We ran PBEsol+DMFT on LiRh2Al (space group Fm-3m, #225) and found that its largest long-lived d-shell local moment in the paramagnetic state is 0.048 Bohr magnetons, its largest instantaneous d-shell magnetic moment is 1.110 Bohr magnetons and its quasiparticle mass enhancement is 1.120.
We ran PBEsol+DMFT on Co2Si (space group P-62m) (on the lattice of Pd2Si) and found that its largest long-lived d-shell local moment in the paramagnetic state is 1.258 Bohr magnetons, its largest instantaneous d-shell magnetic moment is 1.719 Bohr magnetons and its quasiparticle mass enhancement is 3.472.
When Ti2Nb4C3 (space group P-3m1, #164) is calculated with PBEsol+DMFT, the largest long-lived d-shell local moment in the paramagnetic state is 0.110 Bohr magnetons, the largest instantaneous d-shell magnetic moment is 1.696 Bohr magnetons and the quasiparticle mass enhancement is 1.093.
We ran PBEsol+DMFT on CaMnBr4Cl2 (space group C2, #5) and found that its largest long-lived d-shell local moment in the paramagnetic state is 3.364 Bohr magnetons and its largest instantaneous d-shell magnetic moment is 3.569 Bohr magnetons.
When MoZn3 (space group Pmm2, #25) is calculated with PBEsol+DMFT, the largest long-lived d-shell local moment in the paramagnetic state is 0.147 Bohr magnetons, the largest instantaneous d-shell magnetic moment is 1.756 Bohr magnetons and the quasiparticle mass enhancement is 1.127.
When Mn2RuAl3 (space group P4/mmm, #123) is calculated with PBEsol+DMFT, the largest long-lived d-shell local moment in the paramagnetic state is 2.615 Bohr magnetons and the largest instantaneous d-shell magnetic moment is 2.981 Bohr magnetons.
When MoSi (space group P4/nmm) (on the lattice of MoAl) is calculated with PBEsol+DMFT, the largest long-lived d-shell local moment in the paramagnetic state is 0.072 Bohr magnetons, the largest instantaneous d-shell magnetic moment is 1.746 Bohr magnetons and the quasiparticle mass enhancement is 1.095.
We ran PBEsol+DMFT on Rb2AgRhH6 (space group P-3m1) and found that its largest long-lived d-shell local moment in the paramagnetic state is 0.021 Bohr magnetons and its largest instantaneous d-shell magnetic moment is 1.069 Bohr magnetons.